Simulation summary

With PBE+D3(BJ), we obtain for Hf2S2SeTe (Pm) (-1.5% uniaxial strain along [010], other dimensions held) a mean nearest-neighbour (NN) spacing of 2.591 Å, a minimum first-shell coordination distance d_min of Te of 2.833 Å and a maximum first-shell bond length around tellurium of 2.937 Å.
With DFT-PBE, we obtain for copper divanadate (C2/m, No. 12) (+3.38% shear strain between [100] and [010]) a mean nearest-neighbour (NN) spacing of 1.748 Å, a minimum first-shell coordination distance d_min of V of 1.683 Å and a maximum first-shell bond length around vanadium of 1.786 Å.
Calculations on ThTc2Si2 (I4/mmm) (+1.6% biaxial strain in the (001) plane, other dimensions held) with DFT-r2SCAN yield a mean nearest-neighbour (NN) spacing of 2.599 Å, a minimum first-shell coordination distance d_min of Si of 2.434 Å and a maximum first-shell bond length around silicon of 2.665 Å.
Calculations on scandium pyrosilicate (C2/m, No. 12) (on the lattice of In2Si2O7) with DFT-PBE yield a mean nearest-neighbour (NN) spacing of 1.744 Å and a mean distance d_avg of the 6 nearest atoms from the Sc site of 2.186 Å.
Calculations on TiSi2C3 (I-4m2, No. 119) (+2% biaxial strain in the (001) plane, other dimensions held) with DFT-PBE yield a mean nearest-neighbour (NN) spacing of 1.953 Å, a minimum first-shell coordination distance d_min of Ti of 2.051 Å and a maximum first-shell bond length around titanium of 2.051 Å.
With DFT-PBE, we obtain for an isolated sheet of zirconium disulphide a mean nearest-neighbour (NN) spacing of 2.574 Å, a separation of the outermost nuclei along the surface normal of 2.900 Å, an a of 3.683 Å and a mean distance d_avg of the 6 nearest atoms from the Zr site of 2.574 Å.
Calculations on HfTaNbN3 (Imm2, No. 44) (+3.6% uniaxial strain along [001], other dimensions held) with DFT-PBE yield a mean nearest-neighbour (NN) spacing of 2.215 Å, a minimum first-shell coordination distance d_min of N of 2.192 Å and a maximum first-shell bond length around nitrogen of 2.478 Å.
With DFT-PBE, we obtain for NaTmO2 (I4_1/amd, No. 141) (+3% biaxial strain in the (001) plane, other dimensions held) a mean nearest-neighbour (NN) spacing of 2.306 Å, a minimum first-shell coordination distance d_min of Tm of 2.281 Å and a maximum first-shell bond length around thulium of 2.379 Å.
With PBE+D3(BJ), we obtain for SnF2Br2 (Cmmm) (on the lattice of TiF2Br2) a mean nearest-neighbour (NN) spacing of 2.163 Å and a mean distance d_avg of the 4 nearest atoms from the Sn site of 1.952 Å.
With DFT (LDA), we obtain for Al3RhN (Pm-3m, No. 221) (on the lattice of Fe3RhN) a mean nearest-neighbour (NN) spacing of 2.004 Å and a mean distance d_avg of the 2 nearest atoms from the Al site of 1.851 Å.
With DFT-PBE, we obtain for Fe3Ag2Co3Ga2 (P4mm, No. 99) (on the lattice of Fe3Rh2Co3Ga2) a mean nearest-neighbour (NN) spacing of 2.496 Å and a mean distance d_avg of the 14 nearest atoms from the Ag site of 2.826 Å.
Calculations on CrMoN2 (Cm) (-1.2% biaxial strain in the (100) plane) with DFT-PBEsol (remark: doubtful: the cells may differ in a second way, such as a distortion that only some of them made, so their differences needn't come from the stated change) yield a mean nearest-neighbour (NN) spacing of 2.017 Å, a minimum first-shell coordination distance d_min of Mo of 2.049 Å and a maximum first-shell bond length around molybdenum of 2.161 Å.
Calculations on Zn2Ga2O5 (P6_3/mmc, No. 194) (on the lattice of Zn2In2O5) with DFT-PBEsol yield a mean nearest-neighbour (NN) spacing of 2.051 Å and an average distance from the Ga site to its first coordination shell of 2.108 Å.
With DFT-PBE, we obtain for a sheet of PbO (on the lattice of SnO) a mean nearest-neighbour (NN) spacing of 2.302 Å, a separation of the outermost nuclei along the surface normal of 2.536 Å and a mean distance d_avg of the 4 nearest atoms from the Pb site of 2.302 Å.
With DFT-r2SCAN, we obtain for RuCo2NiSi8 (Cm, No. 8) (+2.25% shear strain between [001] and [010]) a mean nearest-neighbour (NN) spacing of 2.307 Å, a minimum first-shell coordination distance d_min of Ru of 2.398 Å and a maximum first-shell bond length around ruthenium of 2.432 Å.
With DFT-r2SCAN, we obtain for Ca2Ge (Pnma) (-1.5% biaxial strain in the (001) plane, other dimensions held) a mean nearest-neighbour (NN) spacing of 3.015 Å, a minimum first-shell coordination distance d_min of Ge of 2.969 Å and a maximum first-shell bond length around germanium of 3.527 Å.